According to r2SCAN meta-GGA, IrCu5 [C2/m] has a DOS at the Fermi level of 0.53 per eV per atom.